When tricarbonyl(trimethylenemethane)ruthenium adsorbed on a full inhibitor layer of tris(dimethylamino)(methyl)silane (bound by SiMe(NMe2)3 + H* → SiC5H15N2* + C2H7N; 1.4 per nm²), less one molecule per cell, on amorphous SiO₂ film surface with an areal OH density of 4.1/nm² (1.45 nm² cell) is calculated with transition-state theory on rev-vdW-DF2//r2SCAN+rVV10 (remark: not checked against measurements; one patch of a glass that a learned potential made; the slab has a lower form; with estimated vibrations), the Arrhenius activation energy of molecular desorption (250 °C) is 0.58 eV, the log10 of the rate constant of molecular desorption in s⁻¹ (150 °C) is 10.6, the log10 of the rate constant of molecular desorption in s⁻¹ (250 °C) is 12.0 and the log10 of the rate constant of molecular desorption in s⁻¹ (350 °C) is 12.8.